Computed values

PBEsol gives InGaAl2N4 [P-42m, tetragonal] (+2% equibiaxial strain in (001), other strain components zero) an energy relative to the unstrained cell of 11.05 meV/atom and a mean in-plane stress, positive in tension of 7.291 GPa. LDA predicts that HfPtS4 [P-3m1, trigonal] ((0001) plane strained biaxially by +1%) has an energy relative to the unstrained cell of 2.431 meV/atom and a mean in-plane stress, positive in tension of 2.008 GPa. LDA predicts that Cs2NaInI4 [P2/m, monoclinic] (+3% equibiaxial strain in (001), other strain components zero) has an energy relative to the unstrained cell of 7.790 meV/atom and a mean in-plane stress, positive in tension of 0.903 GPa. PBEsol predicts that In6P3AsSb2 [P3m1, trigonal] (-0.5% uniaxial deformation along [1-100]) has an energy relative to the unstrained cell of 0.082 meV/atom and a uniaxial stress, positive in tension of -0.258 GPa. r²SCAN gives Mg6SeTe5 [R3, rhombohedral] ((10-10) plane strained biaxially by +2%) an energy relative to the unstrained cell of 4.950 meV/atom and a mean in-plane stress, positive in tension of 1.236 GPa. GFN1-xTB (tight binding) gives SiGe [P-6m2] (+1% biaxial strain in the (0001) plane, other dimensions held) an energy relative to the unstrained cell of 2.590 meV/atom and a mean in-plane stress, positive in tension of 1.735 GPa. LDA gives Mg2C3 [C2/m, monoclinic] (uniaxially strained by +3.6% along [001], zero transverse strain) an energy relative to the unstrained cell of 7.282 meV/atom and a uniaxial stress, positive in tension of 6.035 GPa. r²SCAN predicts that ceria (CeO2) [Fm-3m, cubic] (-0.75% uniaxial deformation along [001]) has an energy relative to the unstrained cell of 0.899 meV/atom and a uniaxial stress, positive in tension of -2.367 GPa. PBEsol gives TaNO [I4_1md, tetragonal] (-4.5% equibiaxial strain in (001), other strain components zero) an energy relative to the unstrained cell of 113.8 meV/atom and a mean in-plane stress, positive in tension of -33.32 GPa. PBEsol gives YSc5WO12 [P1, triclinic] ((001) plane strained biaxially by +2%) an energy relative to the unstrained cell of 7.877 meV/atom and a mean in-plane stress, positive in tension of 5.274 GPa. r²SCAN gives B2AsN [P-4m2, tetragonal] (+1.5% equibiaxial strain in (001), other strain components zero) an energy relative to the unstrained cell of 6.411 meV/atom and a mean in-plane stress, positive in tension of 6.955 GPa. LDA predicts that CsClF6 [R-3m] (+2% uniaxial strain along [11-20]) has an energy relative to the unstrained cell of 0.104 meV/atom and a uniaxial stress, positive in tension of 0.317 GPa.